marcasite-type ruthenium diarsenide / r²SCAN / calculated minimum direct energy gap: 0.971 eV
silver copper oxide (AgCuO) in Cmme, uniaxial strain ε = +1% along [001] / LAK / calculated minimum direct energy gap: 0.778 eV
scheelite-type rubidium pertechnetate / B3LYP / calculated minimum direct energy gap: 5.248 eV
Mg₂Zn₂SeTe₃ in Fmm2, uniaxially strained by -1.5% along [100], zero transverse strain / HSE06@PBE / calculated minimum direct energy gap: 2.304 eV